Computed values

Formula	Space group	System	Method	Result
Li2TiN2	P-3m1	+2.4% uniaxial strain along [1-100]	TASK	calculated Eg (direct) 1.925 eV
TiSiC2	P3m1, trigonal	-	r²SCAN	mh* (harmonic average over directions) 0.352 m0
AgZrZnSn	Pmmm	-	GGA-PBEsol	density of states within about 0.2 eV of the Fermi energy 0.339 states/eV per atom; mean carrier speed at the Fermi energy 6.424 10⁵ m/s; shear modulus (VRH average) 55.44 GPa; aggregate Young's modulus Y (VRH) 142.4 GPa; polarization-averaged intraband plasma energy 4.741 eV; orientationally averaged ρλ figure of merit 15.55 10⁻¹⁶ Ω m²
Sc2Ni2Te	P-6m2, hexagonal	-	r²SCAN	lowest zone-center optical phonon frequency (negative if imaginary) 87.39 cm^-1